Simulation summary

trigonal GaAs (gallium monoarsenide) (P3m1), Al_Ga, 1 in 18; HSE06@PBE; calculated largest gap near E_F: 1.372 eV; calculated HOMO-LUMO gap: 1.372 eV [experiment: GaAs (phase not stated): band gap 1.43 eV (low-temperature grown)]
GeSi2 (C2/m); HSE06 hybrid DFT; calculated largest gap near E_F: 1.202 eV; calculated HOMO-LUMO gap: 1.202 eV